Within MACE-MPA-0 (machine-learned potential), Ti4S7Te (space group R3m) is found to have a volume of 21 A^3/atom. CuGaO2 (copper gallium oxide) (space group P3m1) was studied in PBE, where its net magnetization equals 0.0 μB/atom. YIn2GaN4 (space group Cm) was studied in r2SCAN, where its m_e* equals 0.12 m_e. Within LDA, MnPtNi6 (space group P4/mmm) is found to have a net magnetization of 0.7 μB/atom.